First-principles data

Compound	Symmetry	Case	Method	Remark	Result
alpha-molybdenum diboride	P6/mmm, hexagonal	ε_biax = +3% in the (112̄0) plane, all other strains zero	r2SCAN	-	average nearest-neighbour interatomic distance 1.989 Å; shortest bond length from Mo to its first coordination sphere 2.451 Å; maximum distance from Mo to its first-shell neighbors 2.482 Å
Li₉BiSb₂	Immm, orthorhombic	ε_biax = +1.5% in the (001) plane, all other strains zero	HSE06	-	average nearest-neighbour interatomic distance 2.844 Å; shortest bond length from Li to its first coordination sphere 2.833 Å; maximum distance from Li to its first-shell neighbors 3.418 Å
TaHf2Cr4Mo	Pmmm	on the lattice of TaNb2Cr4Mo	r2SCAN	-	average nearest-neighbour interatomic distance 2.625 Å; average of the 8 shortest interatomic distances from the Hf site 2.656 Å
Ta4AlSn	I422	on the lattice of Ta4AlGe	r2SCAN	-	average nearest-neighbour interatomic distance 2.655 Å; average of the 10 shortest interatomic distances from the Sn site 2.674 Å
MoReS₂Te₂	Cm, monoclinic	+2.4% shear deformation between [001] and [010]	r2SCAN+D3(BJ)	-	average nearest-neighbour interatomic distance 2.485 Å; shortest bond length from Mo to its first coordination sphere 2.402 Å; maximum distance from Mo to its first-shell neighbors 2.747 Å
In₅N₃As₂	R3m, rhombohedral	keeping the In₅N₃P₂ lattice	r2SCAN	-	average nearest-neighbour interatomic distance 2.260 Å; average of the 4 shortest interatomic distances from the As site 2.517 Å
MoCr5AlGa	Pmm2	+2.4% biaxial strain in the (001) plane	r2SCAN	doubtful	average nearest-neighbour interatomic distance 2.340 Å; shortest bond length from Al to its first coordination sphere 2.580 Å; maximum distance from Al to its first-shell neighbors 2.651 Å
vanadium monoboride	Pnma, orthorhombic	keeping the MnB lattice	PBEsol	-	average nearest-neighbour interatomic distance 1.955 Å; average of the 7 shortest interatomic distances from the V site 2.157 Å
Ta3Zn	Pm-3n	on the lattice of Ta3Au	PBEsol	-	average nearest-neighbour interatomic distance 2.665 Å; average of the 12 shortest interatomic distances from the Zn site 2.894 Å
ordered Hf₀.₇₅Zr₀.₂₅Fe	P4/mmm, tetragonal	+3.38% shear deformation between [110] and [001]	r2SCAN	-	average nearest-neighbour interatomic distance 2.660 Å; shortest bond length from Zr to its first coordination sphere 2.677 Å; maximum distance from Zr to its first-shell neighbors 2.774 Å
C₆H₈N₂O₂Se	P2₁/c, monoclinic	keeping the C₆H₈N₂O₂S lattice	rVV10	-	average nearest-neighbour interatomic distance 1.190 Å; average of the 4 shortest interatomic distances from the Se site 1.769 Å
SrBi₂O₄	C2/m, monoclinic	ε_biax = -3% in the (100) plane, all other strains zero	HSE06+D3	-	average nearest-neighbour interatomic distance 2.120 Å; shortest bond length from Bi to its first coordination sphere 2.004 Å; maximum distance from Bi to its first-shell neighbors 2.225 Å
LuBiC3N6	R3	+2% biaxial strain in the (0001) plane, other dimensions held	HSE06	-	average nearest-neighbour interatomic distance 1.413 Å; shortest bond length from N to its first coordination sphere 1.203 Å; maximum distance from N to its first-shell neighbors 1.245 Å
trigonal barium disilicide	P3̄m1, trigonal	ε_biax = +1.5% in the (112̄0) plane, all other strains zero	r2SCAN	-	average nearest-neighbour interatomic distance 2.751 Å; shortest bond length from Ba to its first coordination sphere 3.336 Å; maximum distance from Ba to its first-shell neighbors 3.357 Å
ordered InAs₀.₂Sb₀.₈	R3m, rhombohedral	ε_biax = +4.5% in the (0001) plane, all other strains zero	r2SCAN	-	average nearest-neighbour interatomic distance 2.841 Å; shortest bond length from Sb to its first coordination sphere 2.879 Å; maximum distance from Sb to its first-shell neighbors 2.914 Å
LiZrPdIn	P4/nmm, tetragonal	keeping the LiZrNiIn lattice	r2SCAN	-	average nearest-neighbour interatomic distance 2.699 Å; average of the 14 shortest interatomic distances from the Pd site 2.999 Å
Lu₂ScO₂	I4/mmm, tetragonal	keeping the Lu₂BiO₂ lattice	r2SCAN	-	average nearest-neighbour interatomic distance 2.432 Å; average of the 20 shortest interatomic distances from the Sc site 3.686 Å
CuZnAs	P63mc	-4.5% biaxial strain in the (11-20) plane, other dimensions held	r2SCAN	-	average nearest-neighbour interatomic distance 2.339 Å; shortest bond length from As to its first coordination sphere 2.332 Å; maximum distance from As to its first-shell neighbors 2.621 Å
ZrNbO₄	Pmmm, orthorhombic	keeping the ZrTiO₄ lattice	r2SCAN	-	average nearest-neighbour interatomic distance 2.016 Å; average of the 6 shortest interatomic distances from the Nb site 2.035 Å
KNi2Sb2P2	Immm	+1.5% shear strain between [010] and [001]	r2SCAN	-	average nearest-neighbour interatomic distance 2.463 Å; shortest bond length from Sb to its first coordination sphere 2.508 Å; maximum distance from Sb to its first-shell neighbors 2.599 Å
Mg₅Pd₄Pt	P4/mmm, tetragonal	+3.38% shear deformation between [100] and [001]	r2SCAN	-	average nearest-neighbour interatomic distance 2.695 Å; shortest bond length from Pd to its first coordination sphere 2.692 Å; maximum distance from Pd to its first-shell neighbors 3.374 Å
nickel metaborate	C2/c, monoclinic	UUDD spin arrangement	PBEsol	-	average nearest-neighbour interatomic distance 1.546 Å
Li₂KICl₂	I4̄2m, tetragonal	keeping the Li₂TlICl₂ lattice	HSE06	-	average nearest-neighbour interatomic distance 2.633 Å; average of the 8 shortest interatomic distances from the K site 3.553 Å
NaMgSb	P4/nmm, tetragonal	+2% strain along the [110] axis, no transverse cell relaxation	PBEsol	-	average nearest-neighbour interatomic distance 2.991 Å; shortest bond length from Na to its first coordination sphere 3.177 Å; maximum distance from Na to its first-shell neighbors 3.978 Å
WC-type niobium nitride	-	+2.25% shear deformation between [11̄00] and [0001]	r2SCAN	-	average nearest-neighbour interatomic distance 2.206 Å; shortest bond length from N to its first coordination sphere 2.206 Å; maximum distance from N to its first-shell neighbors 2.256 Å
VRe	Imma, orthorhombic	keeping the VCr lattice	r2SCAN	-	average nearest-neighbour interatomic distance 2.477 Å; average of the 8 shortest interatomic distances from the Re site 2.522 Å
La₂AsBr₂	P3̄m1, trigonal	keeping the La₂PBr₂ lattice	r2SCAN+D3(BJ)	-	average nearest-neighbour interatomic distance 3.020 Å; average of the 6 shortest interatomic distances from the As site 2.986 Å
carbon	C2/m, monoclinic	+1% strain along the [100] axis, no transverse cell relaxation	r2SCAN	-	average nearest-neighbour interatomic distance 1.530 Å; shortest bond length from C to its first coordination sphere 1.520 Å; maximum distance from C to its first-shell neighbors 1.597 Å
In₃Ga₂P₂As₃	Imm2, orthorhombic	ε_biax = -3.6% in the (010) plane, all other strains zero	HSE06	-	average nearest-neighbour interatomic distance 2.445 Å; shortest bond length from P to its first coordination sphere 2.350 Å; maximum distance from P to its first-shell neighbors 2.501 Å
K₃RbMgP₂	R3m, rhombohedral	keeping the K₃RbCdP₂ lattice	r2SCAN	-	average nearest-neighbour interatomic distance 2.942 Å; average of the 2 shortest interatomic distances from the Mg site 2.376 Å
Hg₂AlBi₅	Cm, monoclinic	keeping the Hg₂InBi₅ lattice	PBEsol	-	average nearest-neighbour interatomic distance 2.990 Å; average of the 8 shortest interatomic distances from the Al site 3.201 Å
Y₂PdAu₃Ga₄	P4̄m2, tetragonal	keeping the Y₂PdCu₃Ga₄ lattice	r2SCAN	-	average nearest-neighbour interatomic distance 2.555 Å; mean first-shell distance ⟨R⟩ for the Au site 2.463 Å